Calculated properties

M-type GdTaO4 [C2/c], Gd 3d5/2 core level; hybrid DFT (HSE06); binding energy below the valence band edge 1179.52 eV